Computed values

Compound & Case & Functional & Remark & Segregation energy from the film's middle (negative if favorable) [eV per Al] \\
\hline
substrate-free ZrO$_2$ film with a thickness of 6 cation layers, cut parallel to the (010) plane of the polar Pca21 crystal & polar axis c, 2×1 cell, bare, doped with 1 Al for Zr and 1 interstitial H per 54 Å² cell, dopants in the second cation layer & PBEsol on r2SCAN+rVV10 geometries & the same calculation in r2SCAN+rVV10 missed its lab check & -0.607 \\